Calculated properties

amorphous WO3, one He atom, at one cell's bottleneck, centred 3.44 Å from the nearest atom of the undisturbed glass, closest contact He to O 3.43 Å by r2SCAN+rVV10 (remark: not checked against measurements; a learned potential made the glass; its cells are open ones, with large voids; the top is approximate, as no saddle converged) -> percolation barrier for permeation through the glass, measured from the free gas -0.01 eV, migration barrier from the lowest-energy site to the highest saddle point on the most favorable path through the glass 0.02 eV, zero-point energy correction to the permeation barrier 0.01 eV
hydroxylated rutile SnO2(110), with 4.7 terminal OH and 4.7 bridging OH per nm², ordered monolayer of the silanetriol C4H12O3Si (O-H* + R-Si(OH)3 → O-Si(OH)2R* + H2O, R = butyl), molecular coverage 3.11 nm⁻², 2 per periodic cell by rev-vdW-DF2 (remark: not checked against measurements; sensitive to the slab's thickness; the silanes aren't cross-linked; includes a rearrangement of the surface) -> grafting energy per molecule from the vapour onto the ungrafted surface (favourable when negative) -0.73 eV, energy change per unit area on reaction of the gas with the uncoated surface (negative if energy is released) -2.3 eV/nm²
surface reaction CH2C(CH)O_ads → CH2C(C)O_ads + H_ads on RuAl(110), Al/Ru termination by harmonic transition-state theory on rev-vdW-DF2 (remark: this method missed its lab check on barriers) -> decadic logarithm of the forward rate coefficient in s⁻¹ at 200 °C 6.5, decadic logarithm of the forward rate coefficient in s⁻¹ at 300 °C 7.7, decadic logarithm of the forward rate coefficient in s⁻¹ at 400 °C 8.5, log10 of the site-normalized backward rate constant in s⁻¹ at unit coverages, 300 °C 6.5
Pd_5 adsorbed on F-covered α-cristobalite SiO2(101) (4.9 F/nm²), lowest-energy structure found, unreacted with the surface by PBEsol (remark: the same calculation in r2SCAN+rVV10 missed its lab check; an atom lies within the surface) -> average adatom–adatom binding energy per atom of the cluster, isolated-adatom reference (positive = attractive) 1.27 eV, detachment energy of one atom to an isolated adatom 1.75 eV